## CsCl-type NiAl(110) with one adsorbed Ni atom per cell, 93 Å² surface cell
r²SCAN results
mean interatomic distance of bonded Al–Ni pairs linking added atoms and substrate: 2.42 Å
mean distance between added Ni atoms and their bonded Ni neighbors in the substrate: 2.27 Å